First-principles data

crystal & case & theory & remark & result \\
\hline
gaseous TiCpF2 & name: (cyclopentadienyl)difluorotitanium & CCSD(T)//ωB97X-D3(BJ) & not checked against measurements & vertical ionization energy 7.81 eV; adiabatic ionization energy 7.70 eV; vertical electron affinity 0.31 eV \\
gaseous ZnCl(OAc) & name: (acetato)chlorozinc & CCSD(T)//ωB97X-D3(BJ) & not checked against measurements & vertical ionization energy 11.07 eV; adiabatic ionization energy (the cation is rearranged) 10.48 eV; adiabatic electron affinity 0.76 eV; anion vertical detachment energy 2.13 eV \\
gaseous CoCp(NMe3) & name: (cyclopentadienyl)(trimethylamine)cobalt & PBE0-D3(BJ)//ωB97X-D3(BJ) & not checked against measurements & vertical ionization energy 5.48 eV; adiabatic ionization energy 5.45 eV \\
gaseous BCl2(NHtBu) & name: (tert-butylamino)dichloroborane & CCSD(T)//ωB97X-D3(BJ) & - & vertical ionization energy 9.93 eV \\
gaseous IrCp(vtms) & name: (cyclopentadienyl)(vinyltrimethylsilane)iridium & r2SCAN-D4//ωB97X-D3(BJ) & not checked against measurements & vertical ionization energy 6.38 eV; adiabatic ionization energy 6.19 eV; adiabatic electron affinity (the anion is rearranged) 0.93 eV; anion vertical detachment energy (the anion is rearranged) 1.34 eV \\
gaseous CoCp(CO)(CNMe) & name: carbonyl(cyclopentadienyl)(methyl isocyanide)cobalt & PBE0-D3(BJ)//ωB97X-D3(BJ) & the double hybrid and the other functionals disagree & vertical ionization energy 6.32 eV \\